Q: What does Boltzmann equation in r2SCAN give for R-Nb2O5 [C2/m] (temperature: 80)?
A: The direction-averaged lattice contribution to the thermal conductivity at 80 K from Boltzmann transport theory at the r2SCAN level is 57.70 W/mK, the lowest principal lattice thermal conductivity at 80 K from the phonon Boltzmann equation with r2SCAN force constants is 46.18 W/mK, the ratio of κL in the most conductive direction to that in the least conductive at 80 K (Boltzmann transport, r²SCAN) is 1.47, the average frequency-normalised phonon linewidth at 80 K (Boltzmann transport, r2SCAN) is 0.33 % and the proportion of κL due to wave-like phonon tunnelling at 80 K (Boltzmann equation, r2SCAN) is 0.05 %.